DFT results

Formula, Symmetry, measured, Functional, Longitudinal wave velocity of the polycrystalline aggregate [km s⁻¹], Polycrystalline shear wave velocity [km s⁻¹], θD from elastic constants [K]
diamond cubic silicon, -, "longitudinal speed of sound = 8.43 km/s (approximate), transverse speed of sound = 5.34 km/s, Debye temperature = 640 K", DFT-PBEsol, 8.700, 5.149, 624.8
Au3As, Pm-3m, -, PET-OMAD-S (machine-learned potential), 2.941, 0.628, 82.46